Computed values

When HfCdRbF₇ [Cmcm, orthorhombic] is calculated with r2SCAN+rVV10, the formation enthalpy is -3.48 eV per atom.
We ran r2SCAN+rVV10 on NbSeCl₃ [P2/c, monoclinic] and found that its calculated smallest valence-to-conduction band separation at the same k-point is 1.14 eV.
We ran HSEsol on Sn₂SI₂ [C2/m, monoclinic] and found that its calculated Eg is 1.88 eV.
When BaNa₄O₃ [P3m1, trigonal] is calculated with r²SCAN, the volume is 16.9 Å³/atom.
We ran r²SCAN on Tl₃SeF [R3c, rhombohedral] and found that its density ρ is 8.24 g/cc and its cohesive energy Ec is 2.88 eV per atom.
When beryllium diboride (BeB₂) [F4̄3m, cubic] is calculated with r²SCAN, the density ρ is 2.55 g/cc, the decomposition energy ΔEd (compound minus competing phases) is 97 meV atom⁻¹ and the cohesive energy Ec is 5.40 eV per atom. In the lab, BeB2 (hexagonal, P6/mmm) shows a density of 2.42 g/cm³ (theoretical density).
When joséite-B (Bi₄Te₂S) is calculated with HSE, the calculated Eg is 0.00 eV.
When V₂O₃F [Cmcm, orthorhombic] is calculated with r2SCAN+U+rVV10 fit to orders, the Weiss temperature θ from a fit to spin-configuration energies is 89 K. Experimentally, V2O3F (rutile, P42/mnm) has a Curie-Weiss temperature of -70 K.